DFT results

According to DD-RSH-CAM, Cu on Ge's site in alpha-quartz GeO2 (P3121) has a nearest-neighbour Cu–O distance, charge state +2 of 1.76 Å, a magnitude of the Cu displacement from its lattice site for defect charge +2 of 0.89 Å, a nearest-neighbour Cu–O distance, charge state 0 of 1.80 Å, a magnitude of the Cu displacement from its lattice site for defect charge 0 of 0.44 Å, a nearest-neighbour Cu–O distance, charge state -1 of 1.79 Å and a magnitude of the Cu displacement from its lattice site for defect charge -1 of 0.16 Å.